Simulation summary

PET-MAD-S 1.6 (machine-learned potential) gives Ag$_{3}$Cu$_{3}$Sn$_{2}$ (space group Pmm2) a bulk modulus K of 96 GPa.